Computed values

- AuRh4Ti3 in R-3m: DFT (r2SCAN) ħω_p 2.82 eV, rms electron group velocity at E_F 2.76 ×10⁵ m/s, figure of merit ρ_0λ 19.5 ×10⁻¹⁶ Ω m², lowest plasma frequency ω_p 2.60 eV, maximum Drude plasma frequency 2.92 eV, ρ_0λ along the best axis 17.9 ×10⁻¹⁶ Ω m²
- GaAg4La5 in P4/mmm: DFT (r2SCAN) gallium electric field gradient (V_zz) -4.10 ×10²¹ V/m², quadrupole asymmetry parameter for gallium 0.00, modulus of the gallium nuclear quadrupole coupling e²Qq/h 17.0 MHz, highest NQR transition frequency for Ga 8.48 MHz
- Au2IrBa8 in C2/m, 193Ir Mössbauer resonance: DFT (r2SCAN) isomer shift (IS) at the Ir site relative to Ir metal 3.18 mm/s
- Ag2Na3KAs2 in Pm: hybrid DFT (HSE06) calculated bandgap 1.20 eV
- Hf4N3 in I4/mmm: DFT (r2SCAN) calculated bandgap 0.00 eV
- Pu3NpNa3S8 in R-3m: r2SCAN+rVV10 formation enthalpy -1.89 eV/atom
- Au3Pd2Fe in P-1: DFT (r2SCAN) highest spin moment in any atom-centred sphere 3.45 μ_B
- Mg5CaSr6 in Cmmm: DFT (r2SCAN) interband contribution to ε_2 at 3 eV 4.6, interband contribution to ε_2 at 5 eV 1.5
- Ta2Eu2O7 in Cmcm, 151Eu Mössbauer resonance: DFT (r2SCAN) mean IS (vs. EuF3) -12.1 mm/s
- Li3In2(PO4)3 (lithium indium phosphate) in R-3: DFT (r2SCAN) volume per atom 12.3 A^3/atom
- Pu2MnSrN4 in Cmcm: DFT (r2SCAN) ΔE_hull 46 meV per atom, cohesive energy E_c 5.06 eV/atom, theoretical density 9.40 g/cm^3, SOC-corrected formation energy -1.262 eV/atom
- AgMg2Sc2 in I4/mmm: DFT (r2SCAN) volume per atom 22.0 A^3/atom
- SrGe2 in R-3m: DFT (r2SCAN) Sr 4d partial density of states at the Fermi level per eV per Sr atom 0.23, Ge 4s partial density of states at the Fermi level per eV per Ge atom 0.012, Ge 4p partial density of states at the Fermi level per eV per Ge atom 0.048
- Zn8Fe4Y in I4/mmm: DFT (r2SCAN) highest spin moment in any atom-centred sphere 2.68 μ_B, mean spin-splitting energy over the uppermost 1 eV of the occupied bands 0.107 eV, average spin splitting in the lowest 1 eV of unoccupied states 0.099 eV, maximum current spin polarization 16 %, altermagnetic stabilisation energy, min E_other − min E_AM 7.9 meV per magnetic atom
- BeRhKH6 in P312: r2SCAN with spin–orbit coupling spin splitting ΔE_VB 67 meV, SOC-induced conduction-band spin splitting 49 meV
- Nb5Ta7 in Immm: DFT (r2SCAN) Fermi-level density of states g(E_F) in the presence of SOC 1.29 per eV per atom, E_coh (SOC) 7.03 eV/atom